{"formula": "delafossite YbAgO2", "xc": "r²SCAN", "occupation n_2p per O atom": 5.0, "band center ε_2p − E_VBM of occupied O states [eV]": -3.03}
{"formula": "Zr8NS2", "sg": "C2/m", "xc": "r²SCAN", "mean atomic volume [Å³ per atom]": 18.9}
{"formula": "ZnIn2Ga2", "sg": "No. 166", "xc": "r²SCAN", "Zn–Ga nearest-neighbor distance [Å]": 2.70, "In–Ga nearest-neighbor distance [Å]": 3.09}
{"formula": "Tl3Tm2YS6", "sg": "No. 12", "xc": "r2SCAN+rVV10", "remark": "4f levels left out", "distance to the convex hull [meV atom⁻¹]": 1, "D_calc [g/cm3]": 6.77, "formation energy with SOC [eV atom⁻¹]": -1.706}
{"formula": "Au2F5", "sg": "No. 15", "xc": "r2SCAN shifted to the HSE06 gap", "n(589 nm) nearly ⊥ bc": 0.34, "n at 589 nm along the indicatrix axis 3° from the crystallographic c axis": 2.04, "refractive index for 589 nm light polarised parallel to the b-axis": 2.13}
{"formula": "Ba2BiMgO6", "sg": "No. 225", "xc": "HSE", "theoretical bandgap Eg for a single spin orientation [eV]": 3.15}
{"formula": "Ca2Pt5InAl2", "sg": "No. 127", "xc": "r²SCAN", "Pt–Al nearest-neighbor distance [Å]": 2.50, "Ca–Al nearest-neighbor distance [Å]": 2.82, "Pt–In nearest-neighbor distance [Å]": 2.85}
{"formula": "CaFeAmO4", "sg": "No. 36", "xc": "r2SCAN+U", "Nv at 300 K [cm⁻³]": 3.1e+20, "VB1–VB2 splitting in the spin channel of the VBM [eV]": 0.00, "energy distance to the opposite-spin VBM [eV]": 0.91}
{"formula": "Y6SiS5", "sg": "No. 12", "xc": "r²SCAN", "plasma energy [eV]": 4.76, "square root of the mean-square Fermi velocity [×10⁵ m/s]": 7.24, "ρ·λ [×10⁻¹⁶ Ω m²]": 16.5, "minimum unscreened plasma frequency [eV]": 4.57, "ħω_p (max) [eV]": 4.95, "ρ × λ (best axis) [×10⁻¹⁶ Ω m²]": 15.6}
{"formula": "C16H12Br2N4O", "sg": "Fdd2", "xc": "r2SCAN+rVV10", "E_form [eV atom⁻¹]": 0.01}
{"formula": "BaAuAs", "sg": "No. 194", "xc": "r2SCAN+rVV10", "single-crystal elastic constant C11 [GPa]": 133, "single-crystal elastic constant C12 [GPa]": 49.0, "single-crystal elastic constant C13 [GPa]": 30.6, "single-crystal elastic constant C33 [GPa]": 83.7, "single-crystal elastic constant C44 [GPa]": 31.6}
{"formula": "YMgNi2", "sg": "No. 38", "xc": "r²SCAN", "hyperbolic spectral bandwidth Δ(ħω) [eV]": 0.00, "⟨ε2^inter⟩ (800–2500 nm)": 42}
{"formula": "HfZrMoAu", "sg": "No. 99", "xc": "r²SCAN", "lightness (L*)": 76, "a* coordinate in CIELAB color space": 0.00, "CIE 1976 b* coordinate": 0.00, "CIELAB chroma C*": 0.00}
{"formula": "BaPdAgGe2", "sg": "No. 119", "xc": "r²SCAN", "occupation n_4s per Ge atom": 1.6, "occupied Ge 4s band centre relative to EF [eV]": -8.40, "occupation n_4p per Ge atom": 3.2, "occupied Ge 4p band centre relative to EF [eV]": -2.55}
{"formula": "TaC10N2H10Cl4", "sg": "No. 12", "xc": "r2SCAN+rVV10", "modulus of the tantalum nuclear quadrupole coupling e²Qq/h [MHz]": 1905, "frequency of the uppermost Ta NQR line [MHz]": 404, "chlorine electric field gradient (Vzz) [×10²¹ V/m²]": 7.44, "EFG asymmetry parameter η at the Cl site": 0.21, "modulus of the chlorine nuclear quadrupole coupling e²Qq/h [MHz]": 14.7, "frequency of the uppermost Cl NQR line [MHz]": 7.40}
{"formula": "K2Sc2ZrSe6", "sg": "No. 12", "xc": "r2SCAN+rVV10", "mean atomic volume [Å³ per atom]": 27.5}